Relaxed structures from a DFT study of the aqueous oxidation of the Si-Si bond of SiF3-SiH3 (a cluster model of silicon) by H2O2 with HCl; 3 further explicit waters, its parts already together, multistep oxidation

They can include metastable forms and fragments. Learned potentials proposed many of the starting structures.

The reactants' complex (1 Cl, 3 F, 12 H, 5 O and 2 Si atoms, singlet), relaxed in B3LYP-D4 in a continuum of water:
23
pbc="F F F"
F 1.736 1.689 -1.334
Si 1.917 0.153 -0.913
F 2.471 -0.511 -2.278
F 0.434 -0.473 -0.824
Si 3.376 -0.351 0.833
O -0.605 -1.857 1.587
O -1.277 -0.656 1.996
Cl 0.807 1.527 1.804
O -2.238 -1.207 -2.02
O -2.731 0.28 0.02
O -1.401 2.437 -0.209
H 3.966 0.897 1.361
H 2.66 -1.13 1.863
H 4.449 -1.19 0.235
H -0.435 -1.706 0.636
H -0.547 0.037 2.027
H -2.247 -0.141 0.801
H -2.619 -2.098 -1.944
H -1.276 -1.343 -2.017
H -2.23 1.174 -0.141
H -2.565 -0.323 -0.792
H -1.004 2.547 -1.088
H -0.642 2.244 0.397

The products' complex (1 Cl, 3 F, 12 H, 5 O and 2 Si atoms, singlet), relaxed in B3LYP-D4 in a continuum of water:
23
pbc="F F F"
F -0.839 -1.674 -2.562
Si -0.854 -1.663 -0.941
F -0.179 -2.82 -0.025
F -2.327 -2.452 -0.912
Si -2.927 -0.048 0.546
O 0.843 -0.965 -1.06
O -1.428 -0.308 -0.175
Cl 1.473 1.44 -2.757
O 2.27 -0.726 1.131
O 1.569 1.878 1.62
O -0.055 2.005 -0.271
H -2.819 1.289 1.167
H -3.174 -1.077 1.578
H -3.996 -0.053 -0.475
H 1.397 -0.873 -0.222
H -0.571 1.15 -0.205
H 0.472 1.932 -1.137
H 1.98 -1.346 1.821
H 3.209 -0.925 0.986
H 1.933 0.963 1.53
H 2.325 2.478 1.515
H 1.057 -0.201 -1.679
H 0.644 1.997 0.527

An intermediate (1 Cl, 3 F, 12 H, 5 O and 2 Si atoms, singlet), relaxed in B3LYP-D4 in a continuum of water:
23
pbc="F F F"
F -1.884 -0.35 -3.027
Si -0.894 0.366 -1.854
F 0.137 -0.933 -1.907
F -0.379 1.505 -2.905
Si -2.788 0.566 -0.465
O 0.094 1.119 -0.523
O 1.498 1.334 -0.836
Cl -0.653 -2.114 2.363
O 1.327 -2.228 0.143
O 2.973 -0.436 0.632
O 0.151 0.687 1.939
H -3.397 -0.778 -0.291
H -3.765 1.428 -1.182
H -2.542 1.154 0.876
H 2.062 -1.49 0.398
H 1.571 2.305 -0.789
H -0.474 1.292 2.382
H 0.645 -2.25 0.896
H 0.858 -1.87 -0.649
H 2.525 0.33 0.196
H 3.005 -0.222 1.578
H 0.094 0.858 0.897
H -0.163 -0.274 2.128

An intermediate (1 Cl, 3 F, 12 H, 5 O and 2 Si atoms, singlet), relaxed in B3LYP-D4 in a continuum of water:
23
pbc="F F F"
F -1.921 -2 -2.009
Si -1.919 -1.539 -0.437
F -1.088 -2.67 0.412
F -3.395 -2.304 -0.128
Si -2.843 0.478 0.408
O 0.735 -1.188 -1.161
O -0.48 -0.507 -0.624
Cl 1.836 0.932 -2.795
O 2.135 -1.272 0.936
O 1.559 1.346 1.598
O 0.863 2.51 -0.446
H -2.02 1.707 0.27
H -3.125 0.28 1.857
H -4.142 0.721 -0.277
H 1.352 -1.27 -0.321
H 1.185 1.998 -1.259
H 1.187 1.98 0.461
H 1.81 -1.934 1.571
H 3.076 -1.477 0.797
H 1.813 0.409 1.411
H 2.342 1.767 1.99
H 1.153 -0.462 -1.785
H -0.112 2.495 -0.469
